Calculated properties

Within DFT (r2SCAN), ordered Hf0.5Zr0.25Ti0.25O2 (#8) (-2% isotropic strain within the (010) plane) is found to have a calculated energy gap of 3.4 eV.